Simulation summary

Ca2ErTaO6 (R3) was studied in r²SCAN, where its formation energy equals -3.49 eV per atom.
Within r²SCAN, RhPd3Si2 (Pn-3m) (face: (1 1 1)) is found to have a surface energy γ of the (111) face with its energetically favored termination of 1.24 J m⁻² and a Φ_(111) (most stable termination) of 4.59 eV.
NbBO4 (I4_1/amd) was studied in r²SCAN, where its formation energy equals -2.80 eV per atom.
Within r2SCAN+rVV10, LiLa3SnTe3 (Cc) is found to have a cell volume per atom of 29.7 A^3/atom.
Within the study of adsorption in HSE06+D4 (starting from r2SCAN+rVV10's structures), NiPtP4(001) (P2_1/c) (slab: large) is found to have an adsorption energy E_ads of CO calculated using HSE06 with the D4 dispersion correction of -0.67 eV.
NaHfBO4 (Pnma) was studied in HSE06, where its cell volume per atom equals 10.6 A^3/atom.
Na5Ca7Co4N12 (Pm) was studied in r²SCAN, where its computed band gap Eg equals 0.51 eV.
(N2O)(SO2F2)3 (P1) was studied in r2SCAN+rVV10, where its ρ_calc equals 2.31 g cm⁻³, its energy above the convex hull of competing phases equals 36 meV/atom and its E_coh per atom equals 3.83 eV per atom.